First-principles data

1. monoclinic NaOH, (010)-oriented surface, 15.2 Å thin film: r2SCAN+D3(BJ) E$_{vac}$ − E$_{VBM}$ 4.15 eV
2. In$_5$As$_3$Sb$_2$ (R3m, #160), (11$\bar{2}$0)-oriented surface, 6.6 Å thin film: DFT-PBEsol E$_{vac}$ − E$_{VBM}$ 4.78 eV
3. ZrTiSeO$_5$, freestanding sheet: DFT (LDA) (remark: doubtful) E$_{vac}$ − E$_{VBM}$ 6.86 eV
4. ZnInAlS$_4$ (R3m, #160), (11$\bar{2}$0)-oriented surface, 5.9 Å thin film: DFT-PBE (remark: doubtful: the cells may differ in a second way, such as a distortion that only some of them made, so their differences needn't come from the stated change) E$_{vac}$ − E$_{VBM}$ 5.89 eV
5. rock-salt RbBr (Fm-3m), (110) surface, 19.4 Å film: DFT-r2SCAN E$_{vac}$ − E$_{VBM}$ 5.75 eV
6. HfZrS$_4$ (P2/m, #10), freestanding sheet, 2 ML: DFT-r2SCAN E$_{vac}$ − E$_{VBM}$ 6.68 eV
7. KO$_3$Br (R3m, #160), (11$\bar{2}$0)-oriented surface, 14.8 Å thin film: DFT-r2SCAN E$_{vac}$ − E$_{VBM}$ 6.69 eV
8. MoSSe (P6$_3$mc, #186), freestanding sheet, 2 ML: DFT-r2SCAN (remark: doubtful) E$_{vac}$ − E$_{VBM}$ 4.64 eV
9. BeSiP$_2$, (11$\bar{2}$0) surface slab, ≈11-Å-thick layer with the outermost P substituted by Sb, indices in the ordered crystal's lattice basis: DFT-PBEsol E$_{vac}$ − E$_{VBM}$ 4.95 eV
10. Ta2O5 (Cmmm), (110) surface, 3.7 Å film: DFT-PBEsol E$_{vac}$ − E$_{VBM}$ 6.80 eV
11. CaMgH$_4$ (P2$_1$/m, #11), (100)-oriented surface, 11.5 Å thin film: DFT-PBE E$_{vac}$ − E$_{VBM}$ 5.80 eV
12. Ge$_2$Si (Pmn2$_1$, #31), (100)-oriented surface, H-passivated thin film, t = 8.0 Å: PW91 E$_{vac}$ − E$_{VBM}$ 4.61 eV